DFT results

r2SCAN+rVV10 predicts that the band of the C-O stretch of O bonded to C and Cu (one mode per cell) at the reacting site after the step Cu(acac)2 → Cu(acac)* + acac* on bare Ru(0001) (1.0 nm² cell) (remark: not checked against measurements; the product may have lower forms) has an infrared intensity (per cell, field normal to the surface) of 7.3 km/mol.
rev-vdW-DF2 predicts that the band of the Hf-O stretch of O bonded to Hf and Y (one mode per cell) at the reacting site after the step Y-O-H* + HfCl4 → Y-O-HfCl3* + HCl (earlier: YCp3 binds at O-H and loses Cp as CpH, then H2O replaces the grafted group's Cp with OH, releasing CpH (twice)) on low-cristobalite SiO<sub>2</sub>(101) (single-silanol coverage: 4.9 nm⁻²) (1.6 nm² supercell) (remark: not checked against measurements; one OH had gained or lost an atom beforehand, which the equation doesn't show; the product may have lower forms) has an infrared intensity (per cell, field normal to the surface) of 120 km/mol.
DFT (PBEsol) predicts that the band of the N-H stretch of weakly hydrogen-bonded NH bonded to Ru and Si (one mode per cell) at the reacting site after the step N-H* + RuCp2 → N-Ru(C5H5)* + CpH on β-Si3N4(0001) with 6.0 NH2 and 6.0 NH per nm² (1.5 nm² cell) (remark: not checked against measurements; the product may have lower forms; rough, from few k-points) has an infrared intensity (per cell, summed over both in-plane directions) of 260 km/mol.
r2SCAN+rVV10 gives the band of the Ge-H stretch of GeH3 bonded to Si (4 modes per cell) at the reacting site after the step Ge2H6(g) → GeH3* + GeH3* (at two top atoms that face each other across a trough (bare Si and bare Si)) on otherwise H-covered Si(110) (1.3 nm² cell) (remark: not checked against measurements; the product may have lower forms) an infrared intensity (per cell, field normal to the surface) of 60 km/mol.